DFT-LDA gives Sc4AsPSe2 [#10] (remark: doubtful: it includes the strain energy of another functional's geometry) an energy of mixing from Sc2AsSe and Sc2PSe in the R-3m structure of 2.172 meV/atom.